DFT results

Crystal & Symmetry & Case & Theory & Remark & Result & experiment \\
\hline
anti-K2NiF4-type Ca$_{4}$P$_{2}$O & - & - & r2SCAN+rVV10 & - & average volume per atom 21.4 Å3/atom & - \\
D88 V$_{5}$Si$_{3}$ & - & - & r²SCAN & - & E$_{form}$ -0.58 eV atom⁻¹ & V5Si3 (I4/mcm): formation enthalpy -94 kcal/mol (298 K) \\
YAsS & #62 & - & r²SCAN & - & volumetric mass density 5.20 g cm⁻³; decomposition energy ΔE$_{d}$ (compound minus competing phases) -54 meV atom⁻¹; E$_{coh}$ 5.11 eV atom⁻¹; total density of states (TDOS) at E$_{F}$ 0.01 per eV per atom & - \\
KAuO$_{2}$ & #12 & - & r2SCAN+rVV10 & - & calculated minimum direct band gap 2.14 eV & - \\
Hf₂N₂NbW & P4mm & - & r²SCAN & - & average volume per atom 13.7 Å3/atom & - \\
Ra$_{2}$AcBiO$_{6}$ & #148 & - & PBEsol & - & E$_{form}$ -2.35 eV atom⁻¹ & - \\
LiInSe$_{2}$ & #112 & - & HSE06 & - & calculated band gap 2.30 eV & LiInSe2 (Pna21): band gap 2.83 eV (298 K) \\
CsRbS & #194 & - & r²SCAN & - & volumetric mass density 3.88 g cm⁻³; decomposition energy ΔE$_{d}$ (compound minus competing phases) 44 meV atom⁻¹ & - \\
Au2Se & Pn-3m & - & PBE & - & volumetric mass density 8.95 g cm⁻³; E$_{coh}$ 2.91 eV atom⁻¹ & - \\
strontium iron molybdenum oxide & P2₁/c, monoclinic & - & r2SCAN+U & - & maximum local magnetic moment 3.94 Bohr magnetons; saturation magnetization 0.38 T; E(lowest non-FM order) − E(FM) -91 meV per magnetic atom & Sr2FeMoO6 (I4/m): saturation magnetisation 0.25 T (298 K) \\
BrF2 & P1 & - & r2SCAN+rVV10 & - & volumetric mass density 3.71 g cm⁻³; decomposition energy ΔE$_{d}$ (compound minus competing phases) 46 meV atom⁻¹; E$_{coh}$ 1.89 eV atom⁻¹ & - \\
ZrTiNb & P3m1 & - & PBE & - & volumetric mass density 6.59 g cm⁻³; decomposition energy ΔE$_{d}$ (compound minus competing phases) 86 meV atom⁻¹; E$_{coh}$ 6.07 eV atom⁻¹; total density of states (TDOS) at E$_{F}$ 1.35 per eV per atom & - \\
MnOs & #221 & - & r²SCAN & - & volumetric mass density 15.13 g cm⁻³; E$_{coh}$ 5.73 eV atom⁻¹; total density of states (TDOS) at E$_{F}$ 0.436 per eV per atom & - \\
FeVO$_{3}$ & #62 & - & r2SCAN+rVV10 & - & average volume per atom 10.2 Å3/atom & - \\
NaNi$_{2}$AlO$_{6}$ & #12 & - & r2SCAN+rVV10 & - & rigidity modulus 49 GPa; Young's modulus (Y) 125 GPa & - \\
GdCu$_{3}$S$_{3}$ & #148 & - & PBE & - & maximum local magnetic moment 6.84 Bohr magnetons; saturation magnetization 0.00 T; E(lowest non-FM order) − E(FM) -7 meV per magnetic atom & - \\
Li$_{2}$NiH$_{7}$ & #225 & - & r²SCAN & - & average volume per atom 6.2 Å3/atom & - \\
CsK$_{2}$Ag$_{3}$Sb$_{2}$ & #166 & - & r2SCAN+rVV10 & - & E$_{form}$ -0.42 eV atom⁻¹ & - \\
Mo$_{2}$CoBe$_{3}$ & #194 & - & PBEsol+DMFT at 600 K with a fixed double counting & - & magnetic-ion character at the poorer band edge in DMFT, set to 0 if gapless or if a wide band determines the gap 0.0 % & - \\
SrCa$_{2}$Zr$_{2}$O$_{7}$ & #36 & - & r²SCAN & - & average volume per atom 13.9 Å3/atom & - \\
RbYS2 & R-3m & - & r2SCAN+rVV10 & - & decomposition energy for release of solid S 4.11 eV per S atom; first-step mass loss due to S release 13.4 % & - \\
RaIn$_{2}$Po$_{4}$ & #97 & - & r2SCAN, harmonic & - & min ω$_{opt}$(Γ) (r2SCAN, < 0 if imaginary) 17 1/cm; highest zone-centre mode frequency from r²SCAN, neglecting LO–TO splitting 164 1/cm; lowest cell-doubling phonon frequency (r2SCAN, negative if imaginary) 19 1/cm; frequency of the leading phonon instability in r²SCAN (negative, 0 if no mode is unstable) 0 1/cm; phonon cutoff frequency from r2SCAN 167 1/cm; centre of gravity of the r²SCAN vibrational density of states 76 1/cm & - \\
Cs$_{2}$GeTeO$_{6}$ & #163 & - & r2SCAN+rVV10 & - & E$_{form}$ -1.64 eV atom⁻¹ & - \\
NaYS$_{4}$ & #125 & start: r²SCAN & GW (G0W0 from r2SCAN) & - & calculated band gap 2.51 eV & - \\
Tl$_{4}$HgSe$_{3}$ & #72 & - & r2SCAN+rVV10 & - & bulk modulus B$_{0}$ 30 GPa & - \\
chenite (Pb$_{4}$Cu(SO$_{4}$)$_{2}$(OH)$_{6}$) & - & - & r2SCAN+rVV10 & the magnetic order is undecided & total magnetic moment per atom 0.04 μ_B/atom & - \\
LiRaSeF & #166 & - & HSE06 & - & calculated minimum direct band gap 3.55 eV & - \\
YFe(BO$_{3}$)$_{2}$ & #163 & - & r2SCAN+U & - & E$_{form}$ -2.81 eV atom⁻¹ & - \\
LiNi$_{3}$B$_{2}$ & #180 & - & r²SCAN & - & E$_{form}$ -0.35 eV atom⁻¹ & - \\
MgMoO$_{4}$ & #181 & - & PBE & - & volumetric mass density 2.35 g cm⁻³; decomposition energy ΔE$_{d}$ (compound minus competing phases) 9 meV atom⁻¹; E$_{coh}$ 5.70 eV atom⁻¹ & - \\
Sr$_{7}$Mn$_{3}$F$_{20}$ & #166 & - & r2SCAN+U & - & maximum local magnetic moment 4.24 Bohr magnetons; saturation magnetization 0.00 T; E(lowest non-FM order) − E(FM) -2 meV per magnetic atom & - \\
Sr$_{2}$AgNbO$_{6}$ & #14 & - & r²SCAN & - & E$_{form}$ -2.37 eV atom⁻¹ & - \\